r²SCAN gives a (11-20)-oriented surface of intermetallic Ti2Fe3Zn [P-3m1] a WF of 4.5 eV.
r2SCAN+rVV10 gives YSF [P213] a bulk modulus B_0 of 85 GPa.